DFT results

Mg in place of one Rh atom 4.3 Å below the Al/Rh-terminated RhAl(110) surface by rev-vdW-DF2 => height of Mg relative to the top atomic plane of the clean surface -4.26 Å, Δr(Mg) relative to the lattice site 0.08 Å, distance from the magnesium atom to its nearest aluminum neighbor 2.67 Å, distance from the magnesium atom to its nearest rhodium neighbor 2.87 Å, atoms-in-molecules (AIM) charge of magnesium 1.49 e, maximum displacement of the host atoms 0.16 Å
In-Zn-O in the amorphous phase (In:Zn at. ratio 5:1), In atom (bonded to 5 O; to 6 O without the defect; 2.22 Å from the defect) at an O vacancy (charge +2; the missing O was bonded to 2 In and 1 Zn; nearest metals In at 1.9 Å, Zn at 2.0 Å, In at 2.2 Å, In at 3.0 Å and In at 3.2 Å) by r2SCAN meta-GGA (remark: such values missed their lab check, which had only other elements; a learned potential made the glass; the structure isn't a minimum in HSE06) => quadrupole coupling constant C_Q of ¹¹⁵In -307 MHz, asymmetry parameter of the nuclear quadrupole interaction 0.75